Q: What does r2SCAN+rVV10 with HSE06 band edges give for hexagonal Mg (10-10) on an orthorhombic GeAsSe (001) substrate (remark: this method failed a lab check: a barrier's change between two metals on one substrate)?
A: The electron injection barrier is 0.990 eV and the hole injection barrier is 1.29 eV.

Q: What does r2SCAN+rVV10 give for cubic LaPt2 (100) on a cubic TiN (100) substrate?
A: The interface separation energy is 1.62 J/m2, the shortest interfacial contact distance is 2.16 angstrom and the contact potential difference is 1.14 eV.